Computed values

## ligand exchange in water (C10H8N2 + [Ga(H2O)6]³⁺ ⇌ [Ga(C10H8N2)(H2O)4]³⁺ + 2 H2O), ligand, in any protonation state: 2,2′-bipyridine
r2SCAN-D4/SMD//B3LYP-D4 with no outer waters results
remark: the same calculation in ωB97M-V/SMD missed its lab check; the method's mean absolute error on like measurements is 10.1 log units
binding constant expressed as log10 K at 25 °C: 14.1

## aqueous equilibrium [Cu(CN)2(H2O)2]⁻ + CN⁻ ⇌ [Cu(CN)3]²⁻ + 2 H2O, ligand, in any protonation state: cyanide
r2SCAN-D4/SMD//B3LYP-D4 with 12 explicit outer waters results
remark: the same calculation in ωB97M-V/SMD missed its lab check; the method's mean absolute error on like measurements is 2.9 log units
binding constant expressed as log10 K at 25 °C: 5.7

## reaction [Ir(H2O)6]³⁺ + SO4²⁻ ⇌ [Ir(SO4)(H2O)5]⁺ + H2O in aqueous solution, ligand, in any protonation state: sulfate
r2SCAN-D4/SMD//B3LYP-D4 with 12 explicit outer waters results
remark: the same calculation in ωB97M-V/SMD missed its lab check; the method's mean absolute error on like measurements is 2.9 log units
binding constant expressed as log10 K at 25 °C: 5.7

## reaction [Ir(H2O)6]³⁺ + C2H2N3⁻ ⇌ [Ir(C2H3N3)(OH)(H2O)4]²⁺ + H2O in aqueous solution, ligand, in any protonation state: 1,2,4-triazole
ωB97M-V/SMD//B3LYP-D4 with 12 explicit outer waters results
remark: this method missed its lab check; the method's mean absolute error on like measurements is 2.5 log units
binding constant expressed as log10 K at 25 °C: 17.9
standard Gibbs free energy change for the reaction at 25 °C: -101.9 kJ mol⁻¹

## reaction [Ba(H2O)9]²⁺ + C3H2O4²⁻ ⇌ [Ba(C3H2O4)(H2O)8] + H2O in aqueous solution, ligand, in any protonation state: malonate
ωB97M-V/SMD//B3LYP-D4 with no outer waters results
remark: this method missed its lab check; the method's mean absolute error on like measurements is 9.3 log units
binding constant expressed as log10 K at 25 °C: 3.9
standard Gibbs free energy change for the reaction at 25 °C: -22.5 kJ mol⁻¹

## aqueous ligand exchange [Mn(H2O)6]³⁺ + C3H2O4²⁻ → [Mn(C3H2O4)(H2O)4]⁺ + 2 H2O, ligand, in any protonation state: malonate
ωB97M-V/C-PCM//B3LYP-D4 with no outer waters results
remark: the same calculation in ωB97M-V/SMD missed its lab check
binding constant expressed as log10 K at 25 °C: 49.3

## ligand exchange in water ([Mn(NO3)(H2O)5]⁺ + NO3⁻ ⇄ [Mn(NO3)2(H2O)4] + H2O), ligand, in any protonation state: nitrate
ωB97M-V/C-PCM//B3LYP-D4 with no outer waters results
remark: the same calculation in ωB97M-V/SMD missed its lab check
binding constant expressed as log10 K at 25 °C: 2.7

## displacement of 2 H2O from [Ba(H2O)9]²⁺(aq) by C2H6O7P2²⁻(aq) to form [Ba(C2H6O7P2)(H2O)7](aq), ligand, in any protonation state: 1-hydroxyethane-1,1-diphosphonate
ωB97M-V/SMD//B3LYP-D4 with no outer waters results
remark: this method missed its lab check; the method's mean absolute error on like measurements is 9.3 log units
binding constant expressed as log10 K at 25 °C: 8.5
standard Gibbs free energy change for the reaction at 25 °C: -48.8 kJ mol⁻¹